DFT results

Task: estimate the DFT (r2SCAN) result for RhZn15 in P312.
Answer: electronic density of states near the Fermi level (within about 0.4 eV) 0.226 states/eV per atom